First-principles data

Formula, Case, Theory, Result
TS2 for Si–O bond cleavage in Si(OH)3-OSiH3 (SiO2 cluster model) by aqueous OH⁻, "2 further explicit waters, etchant at 1 mol/L, associative path; at this point: Si-O breaks", ωB97M-V/SMD//B3LYP-D4, Si–O(leaving group) Wiberg bond index 0.27; q_IAO(central Si) 1.88 e; IAO charge on the leaving O -1.03 e
first transition state in the aqueous cleavage of the Si-O bond of Si(CH3)2(OH)-OSiH3 (a cluster model of a low-k organosilicate) by OH⁻, "3 further explicit waters, etchant at 1 mol/L, associative path; at this point: Si-O forms", ωB97M-V/SMD//B3LYP-D4, Si–O(leaving group) Wiberg bond index 0.62; q_IAO(central Si) 1.69 e; IAO charge on the leaving O -1.03 e; Si-O WBO (bond being formed) 0.17
second intermediate in the aqueous cleavage of the Si-O bond of Si(OSi(OH)3)2F-OSi(OH)3 (a cluster model of SiO2) by water (helped by H3PO4), "3 further explicit waters, etchant at 1 mol/L, associative path; at this point: adduct", ωB97M-V/SMD//B3LYP-D4, Si–O(leaving group) Wiberg bond index 0.46; q_IAO(central Si) 1.93 e; IAO charge on the leaving O -0.98 e
the second transition state in the aqueous cleavage of the Si-O bond of Si(OH)3-OSi(OH)3 (a cluster model of SiO2) by HF2⁻, "4 further explicit waters, etchant at 1 mol/L, associative path; at this point: Si-O breaks and H transfer", ωB97M-V/SMD//B3LYP-D4, Si–O(leaving group) Wiberg bond index 0.39; q_IAO(central Si) 1.92 e; IAO charge on the leaving O -0.93 e
Si(OH)3-OSiH3 (SiO2 cluster model) + HF + H3O⁺ at TS1 of aqueous Si-O bond cleavage, "3 further explicit waters, etchant at 1 mol/L, its parts already together, associative path; at this point: Si-F forms and H transfer", ωB97M-V/SMD//B3LYP-D4, Si–O(leaving group) Wiberg bond index 0.64; q_IAO(central Si) 1.91 e; IAO charge on the leaving O -1.04 e; Si-F WBO (bond being formed) 0.27
first transition state in the aqueous cleavage of the Si-O bond of Si(OH)2-O in the ring Si(OH)2O(Si(OH)2O) (a cluster model of strained SiO2) by HF2⁻, "3 further explicit waters, etchant at 1 mol/L, associative path; at this point: Si-F forms", ωB97M-V/SMD//B3LYP-D4, Si–O(leaving group) Wiberg bond index 0.67; q_IAO(central Si) 1.91 e; IAO charge on the leaving O -1.05 e; Si-F WBO (bond being formed) 0.14
the fourth transition state in the aqueous cleavage of the Si-O bond of SiF3-OB(OH)3⁻ (a cluster model of borosilicate glass) by HF with H3O⁺, "3 further explicit waters, etchant at 1 mol/L, its parts already together, associative path; at this point: H transfer", ωB97M-V/SMD//B3LYP-D4, Si–O(leaving group) Wiberg bond index 0.40; q_IAO(central Si) 1.99 e; IAO charge on the leaving O -0.73 e
second transition state in the aqueous cleavage of the Si-O bond of SiF3-OSi(OH)3 (a cluster model of SiO2) by HO2⁻ (keeping its O-O bond), "3 further explicit waters, etchant at 1 mol/L, associative path; at this point: H transfer", ωB97M-V/SMD//B3LYP-D4, Si–O(leaving group) Wiberg bond index 0.74; q_IAO(central Si) 2.03 e; IAO charge on the leaving O -1.03 e
second activated complex formed as H3PO4 acts with H3O⁺ to break the Si–O bond of Si(OSiH3)3-OH (a cluster mimicking SiO2) in aqueous solution, "3 further explicit waters, etchant at 1 mol/L, its parts already together, associative path; at this point: Si-O breaks", ωB97M-V/SMD//B3LYP-D4, Si–O(leaving group) Wiberg bond index 0.20; q_IAO(central Si) 1.90 e; IAO charge on the leaving O -0.73 e
"second intermediate in the aqueous cleavage of the Si-O bond of Si-OH at a corner of the cage Si4O6, whose other corners bear H (a cluster model of SiO2) by F⁻", "3 further explicit waters, etchant at 1 mol/L, associative path; at this point: adduct", ωB97M-V/SMD//B3LYP-D4, "Si–O(leaving group) Wiberg bond index 0.58; q_IAO(central Si) 1.84 e; IAO charge on the leaving O -0.89 e; WBI(Si–F, new bond) 0.50"
intermediate in the aqueous cleavage of the Si-O bond of Si(OH)2-O in the ring Si(OH)2O(SiH2O) (a cluster model of strained SiO2) by F⁻, "3 further explicit waters, etchant at 1 mol/L, associative path; at this point: adduct", ωB97M-V/SMD//B3LYP-D4, "Si–O(leaving group) Wiberg bond index 0.45; q_IAO(central Si) 1.90 e; IAO charge on the leaving O -1.05 e; WBI(Si–F, new bond) 0.51"
the transition state in the aqueous cleavage of the Si-O bond of Si(CH3)2F-OSiH3 (a cluster model of a low-k organosilicate) by HF with H3O⁺, "3 further explicit waters, etchant at 1 mol/L, its parts already together, direct path with no adduct; at this point: Si-F forms, Si-O breaks and 3 H transfers", ωB97M-V/SMD//B3LYP-D4, Si–O(leaving group) Wiberg bond index 0.56; q_IAO(central Si) 1.72 e; IAO charge on the leaving O -0.98 e; Si-F WBO (bond being formed) 0.24